- TiCr3Al2C2 [P3m1], +2% uniaxial strain along [11-20]: MACE-MPA-0 (machine-learned potential) energy relative to the unstrained cell 3.641 meV/atom, uniaxial stress, positive in tension 4.922 GPa